Q: What does r2SCAN+rVV10 give for paired La_Hf and V_O at the 180° DW on (010) in o-HfO<sub>2</sub> (Pca2_1) (X<sub>2</sub>^- mode keeps its sign across the DW, polar layers unshifted, q = +1, pair at (0, 0, 0) and (0.25, -0.25, 0.25) in the nonpolar reference cell, O_3c site, 1 pair/53 Å² of DW) (remark: the defect changes its form as the wall passes)?
A: The shortest bond length of La at its most favourable position at the domain wall is 2.33 angstrom and the Bader atomic charge of La in the minimum-energy configuration at the domain wall is 2.15 e.

Q: What does r2SCAN+rVV10 give for La in place of Hf paired with a vacancy of O at the 180° domain wall on (100) in polar orthorhombic (Pca21) Hf0.5Zr0.5O2 (with the tetragonal pattern reversed and the polar layers in register, cations ordered in planes that alternate along c, charge +1, defect at (0, 0, 0) and (-0.25, -0.25, -0.25) of the non-polar parent's cell, 3-fold O site, one defect per 51 Å² of wall) (remark: the defect changes its form as the wall passes)?
A: The min. La bond length (preferred domain) is 2.31 angstrom and the q<sub>Bader</sub>(La) in the preferred domain is 2.14 e.